Simulation summary

At the r²SCAN with HSE06 band edges level, the point defect Cr_C in 3C-carborundum in F-43m (remark: less sure for a partly filled d or f shell; an unsure finite-size correction; this method missed its lab check) shows a (3+/2+) level relative to the valence band maximum of 0.31 eV and a (3+/2+) level's depth below the conduction band minimum of 1.91 eV. At the r²SCAN level, the H_i–N_O center in m-hafnium(IV) oxide (charge +2, on the O site with 3 Hf at 2.04 to 2.14 Å, atom: N with 1 H at 1.02 Å, 1 O at 1.49 Å and 2 Hf at 2.17 to 2.27 Å, part of the defect) shows a N Bader charge q (ground state) of -0.85 e.